crystal  space group  system  functional  remark  result
cubic zinc selenide  -  substitutional K impurity at the Zn site, using elemental reference phases for the atomic chemical potentials  HSE06  not checked against measurements  defect formation energy with EF halfway between the VBM and CBM 1.75 eV; thermodynamically stable charge state at EF = E_VBM + Eg/2 -1 e; formation energy in the +1 charge state with the Fermi level at the valence band maximum 1.91 eV; formation energy in the 0 charge state with the Fermi level at the valence band maximum 2.36 eV; formation energy in the -1 charge state with the Fermi level at the valence band maximum 2.96 eV
tetragonal PTO  -  Ar interstitial, using elemental reference phases for the atomic chemical potentials  HSE06  a lower state may be missing; the guest may have taken a host atom's site; not checked against measurements  defect formation energy with EF halfway between the VBM and CBM 5.56 eV; thermodynamically stable charge state at EF = E_VBM + Eg/2 0.00 e; formation energy in the 0 charge state with the Fermi level at the valence band maximum 5.56 eV
rutile germania  P42/mnm  substitutional Ni impurity at the Ge site, using elemental reference phases for the atomic chemical potentials  HSE06  a hybrid suits this metal reservoir poorly; not checked against measurements  defect formation energy with EF halfway between the VBM and CBM 2.90 eV; thermodynamically stable charge state at EF = E_VBM + Eg/2 -1 e; formation energy in the 0 charge state with the Fermi level at the valence band maximum 3.60 eV; formation energy in the -1 charge state with the Fermi level at the valence band maximum 4.79 eV; formation energy in the -2 charge state with the Fermi level at the valence band maximum 6.98 eV
BiSbTe3  P2/m  substitutional B impurity at the Sb site, ordered compound, μi set to the pure elements  r2SCAN+rVV10 with HSE06 band edges  an unsure finite-size correction; not checked against measurements  defect formation energy with EF halfway between the VBM and CBM 1.98 eV; thermodynamically stable charge state at EF = E_VBM + Eg/2 0.00 e
cubic zinc telluride  -  substitutional Ir impurity at the Zn site, using elemental reference phases for the atomic chemical potentials  rev-vdW-DF2 with HSE06 band edges  not checked against measurements  defect formation energy with EF halfway between the VBM and CBM 3.10 eV; thermodynamically stable charge state at EF = E_VBM + Eg/2 0.00 e
MgZn7Se8  F-43m  As on Se's site, an ordered alloy, on the 16e site with 4 Zn neighbours at a mean 2.47 Å, with the pure elements as reservoirs  HSE06  not checked against measurements  defect formation energy with EF halfway between the VBM and CBM 1.96 eV; thermodynamically stable charge state at EF = E_VBM + Eg/2 -1 e; formation energy in the +1 charge state with the Fermi level at the valence band maximum 2.18 eV; formation energy in the 0 charge state with the Fermi level at the valence band maximum 2.54 eV; formation energy in the -1 charge state with the Fermi level at the valence band maximum 3.20 eV
rhombohedral bismuth(III) selenide  -  Ag interstitial, using elemental reference phases for the atomic chemical potentials  HSE06  a lower state may be missing; not checked against measurements  defect formation energy with EF halfway between the VBM and CBM 0.04 eV; thermodynamically stable charge state at EF = E_VBM + Eg/2 1 e; formation energy in the +1 charge state with the Fermi level at the valence band maximum -0.37 eV
ordered InAs0.25P0.75  P-43m  Pd interstitial, ordered compound, μi set to the pure elements  r2SCAN+rVV10 with HSE06 band edges  a lower state may be missing; not checked against measurements  defect formation energy with EF halfway between the VBM and CBM 0.75 eV; thermodynamically stable charge state at EF = E_VBM + Eg/2 0.00 e
antiferroelectric PZO  -  substitutional Re impurity at the Pb site, Wyckoff 4h site, 8 O neighbours at 2.73 Å on average, chemical potentials of the pure elements  r2SCAN with HSE06 band edges  not checked against measurements  defect formation energy with EF halfway between the VBM and CBM 2.29 eV; thermodynamically stable charge state at EF = E_VBM + Eg/2 3 e
Al8SbAs7  F-43m  Mo on Al's site, an ordered alloy, on the 16e site with 3 As + 1 Sb neighbours at a mean 2.49 Å, with the pure elements as reservoirs  rev-vdW-DF2 with HSE06 band edges  not checked against measurements  defect formation energy with EF halfway between the VBM and CBM 3.18 eV; thermodynamically stable charge state at EF = E_VBM + Eg/2 1 e
zinc-blende ZnS  F-43m  substitutional Mn impurity at the Zn site, using elemental reference phases for the atomic chemical potentials  rev-vdW-DF2 with HSE06 band edges  not checked against measurements  defect formation energy with EF halfway between the VBM and CBM 0.48 eV; thermodynamically stable charge state at EF = E_VBM + Eg/2 0.00 e
ordered In0.25Al0.75As  P-43m  substitutional N impurity at the As site, ordered compound, μi set to the pure elements  rev-vdW-DF2 with HSE06 band edges  not checked against measurements  defect formation energy with EF halfway between the VBM and CBM 0.00 eV; thermodynamically stable charge state at EF = E_VBM + Eg/2 0.00 e
ordered Hf0.5Zr0.5O2  P-1  Ag interstitial, ordered compound, μi set to the pure elements  rev-vdW-DF2 with HSE06 band edges  a lower state may be missing; not checked against measurements  defect formation energy with EF halfway between the VBM and CBM 4.05 eV; thermodynamically stable charge state at EF = E_VBM + Eg/2 1 e
ordered Mg0.5Zn0.5Se  P-4m2  substitutional In impurity at the Zn site, ordered compound, μi set to the pure elements  HSE06  a lower state may be missing; not checked against measurements  defect formation energy with EF halfway between the VBM and CBM 0.44 eV; thermodynamically stable charge state at EF = E_VBM + Eg/2 1 e; formation energy in the +1 charge state with the Fermi level at the valence band maximum -1.03 eV
ordered Ga0.75Al0.25P  P-43m  Co interstitial, ordered compound, μi set to the pure elements  HSE06  a lower state may be missing; a hybrid suits this metal reservoir poorly; not checked against measurements  defect formation energy with EF halfway between the VBM and CBM 1.20 eV; thermodynamically stable charge state at EF = E_VBM + Eg/2 1 e; formation energy in the +1 charge state with the Fermi level at the valence band maximum 0.06 eV; formation energy in the 0 charge state with the Fermi level at the valence band maximum 1.99 eV
stibnite antimony sulfide  -  substitutional Y impurity at the Sb site, at the 4c position, 5 × S at ⟨d⟩ = 2.70 Å, Δμ = 0 for every species exchanged, relative to its elemental phase  rev-vdW-DF2 with HSE06 band edges  a lower state may be missing; not checked against measurements  defect formation energy with EF halfway between the VBM and CBM -4.44 eV; thermodynamically stable charge state at EF = E_VBM + Eg/2 0.00 e
Dy2O3  Ia-3  Pb on Dy's site, on the 8a site with 6 O neighbours at a mean 2.28 Å, with the pure elements as reservoirs  HSE06  the guest's 4f shell is frozen; not checked against measurements  defect formation energy with EF halfway between the VBM and CBM 7.48 eV; thermodynamically stable charge state at EF = E_VBM + Eg/2 -1 e; formation energy in the +1 charge state with the Fermi level at the valence band maximum 4.80 eV; formation energy in the -1 charge state with the Fermi level at the valence band maximum 10.21 eV
indium antimonide-I  -  Pd interstitial, using elemental reference phases for the atomic chemical potentials  r2SCAN+rVV10 with HSE06 band edges  an unsure finite-size correction; a lower state may be missing; not checked against measurements  defect formation energy with EF halfway between the VBM and CBM 0.45 eV; thermodynamically stable charge state at EF = E_VBM + Eg/2 0.00 e
ordered Ga0.125Al0.875N  Cm  Mn interstitial, ordered compound, μi set to the pure elements  rev-vdW-DF2 with HSE06 band edges  a lower state may be missing; not checked against measurements  defect formation energy with EF halfway between the VBM and CBM 5.63 eV; thermodynamically stable charge state at EF = E_VBM + Eg/2 1 e
cubic boron nitride  -  substitutional Br impurity at the N site, using elemental reference phases for the atomic chemical potentials  HSE06  not checked against measurements  defect formation energy with EF halfway between the VBM and CBM 12.26 eV; thermodynamically stable charge state at EF = E_VBM + Eg/2 2 e; formation energy in the +2 charge state with the Fermi level at the valence band maximum 6.47 eV; formation energy in the +1 charge state with the Fermi level at the valence band maximum 11.02 eV; formation energy in the 0 charge state with the Fermi level at the valence band maximum 16.02 eV; formation energy in the -1 charge state with the Fermi level at the valence band maximum 21.68 eV
YAG garnet  -  substitutional Bi impurity at the Al site, substitutional 16a site bonded to 6 O, mean bond length at the site 1.92 Å, atoms exchanged with the pure elemental phases  rev-vdW-DF2 with HSE06 band edges  not checked against measurements  defect formation energy with EF halfway between the VBM and CBM 7.18 eV; thermodynamically stable charge state at EF = E_VBM + Eg/2 0.00 e
ordered Mg0.5Zn0.5O  Pmc21  substitutional Bi impurity at the Zn site, ordered compound, μi set to the pure elements  r2SCAN with HSE06 band edges  not checked against measurements  defect formation energy with EF halfway between the VBM and CBM 1.82 eV; thermodynamically stable charge state at EF = E_VBM + Eg/2 1 e
As2Se3 (arsenic selenide)  C2/m  substitutional Au impurity at the As site, 4i site, CN = 3 (Se), d_avg = 2.47 Å, each μ equal to that of the pure element  HSE06  a lower state may be missing; not checked against measurements  defect formation energy with EF halfway between the VBM and CBM 0.69 eV; thermodynamically stable charge state at EF = E_VBM + Eg/2 -2 e; formation energy in the +2 charge state with the Fermi level at the valence band maximum 0.50 eV; formation energy in the +1 charge state with the Fermi level at the valence band maximum 0.66 eV; formation energy in the 0 charge state with the Fermi level at the valence band maximum 0.97 eV; formation energy in the -2 charge state with the Fermi level at the valence band maximum 1.71 eV
GeAsSe  Pnna  Au interstitial, using elemental reference phases for the atomic chemical potentials  HSE06  a lower state may be missing; not checked against measurements  defect formation energy with EF halfway between the VBM and CBM 0.75 eV; thermodynamically stable charge state at EF = E_VBM + Eg/2 1 e; formation energy in the +1 charge state with the Fermi level at the valence band maximum -0.40 eV; formation energy in the -1 charge state with the Fermi level at the valence band maximum 3.44 eV